Crystal & Symmetry & Functional & Result \\
\hline
MgSnP$_{14}$ & Pnma & r2SCAN shifted to the HSE06 gap & calculated offset of the absorption onset above the band gap 0.28 eV; direct absorption edge (α = 10 μm⁻¹) 2.67 eV; linear absorption coefficient (direct transitions, 589 nm) 0.00 per μm; ideal solar conversion efficiency of a 0.5 micron thick PV cell without phonon-assisted absorption 14.4 % \\
SrMgPt$_4$ & F$\bar{4}$3m & r2SCAN & volume 18.6 Å3/atom \\
Sc3Ga3Al2 & Cmcm & r2SCAN & shortest Ga–Al distance 2.51 angstrom; shortest Sc–Ga distance 2.85 angstrom \\
Tl$_2$MnHf$_2$S$_6$ & C2/m & r2SCAN & average Bader volume of Tl 30.3 Å3; average Bader volume of Mn 11.6 Å3; average Bader volume of Hf 12.2 Å3; average Bader volume of S 28.0 Å3 \\
PdPuS$_2$ & P2$_1$/c & r2SCAN & volume 19.6 Å3/atom \\
TlBiTe2 & R-3m & r2SCAN+rVV10 & V$_{zz}$ at the Tl nucleus -3.87 ×10²¹ V/m²; EFG asymmetry parameter η at the Tl site 0.00; V$_{zz}$ at the Bi nucleus -0.99 ×10²¹ V/m²; EFG asymmetry parameter η at the Bi site 0.00; unsigned quadrupole coupling constant (QCC) of Bi 10.1 MHz; highest-frequency Bi NQR line 1.69 MHz \\
BaSrMg & I4mm & r2SCAN & n(Ba 5p) per atom summed over filled states 6.0; normalized first moment of the occupied Ba 5p projected density of states about E$_F$ -14.45 eV \\
Ba$_3$YPd$_2$O$_9$ & P6$_3$/mmc & r2SCAN & product of resistivity and electron mean free path along the least favourable axis 127 ×10⁻¹⁶ Ω m²; transport spin polarization P$_t$ -96 % \\
Ba8Pd2Pt3 & C2/m & r2SCAN & DOS at E$_F$ 0.40 per eV per atom \\
NbRh$_3$Zn$_2$ & P4/mmm & r2SCAN & Nb 4d projected DOS at the Fermi level (states/eV per Nb atom) 0.83; Rh 4d projected DOS at the Fermi level (states/eV per Rh atom) 0.46; Zn 3d projected DOS at the Fermi level (states/eV per Zn atom) 0.007 \\
Mg$_4$Ag$_3$Al & P4/mmm & r2SCAN & shortest Mg–Ag distance 2.83 angstrom; shortest Mg–Al distance 2.93 angstrom \\
Rh$_2$FeSi & P4/mmm & r2SCAN & avg. Im ε$_{inter}$ for λ from 800 to 2500 nm 18 \\
AgAl$_3$ & R$\bar{3}$m & r2SCAN & n(Ag 4d) per atom summed over filled states 9.8; normalized first moment of the occupied Ag 4d projected density of states about E$_F$ -5.81 eV; n(Al 3p) per atom summed over filled states 2.2; normalized first moment of the occupied Al 3p projected density of states about E$_F$ -4.42 eV \\
ScNbMn$_4$ & R3m & r2SCAN & volume 15.6 Å3/atom \\
Ba$_3$Ca$_2$Mg$_2$Au$_4$ & P$\bar{3}$m1 & r2SCAN & ε″ (interband, 3 eV) 1.8; ε″ (interband, 5 eV) 5.7 \\
Mg3AsN & R-3c & r2SCAN & ΔE$_{hull}$ 0.0 meV atom⁻¹; cohesive energy 3.45 eV/atom; crystal density 3.61 g cm⁻³ \\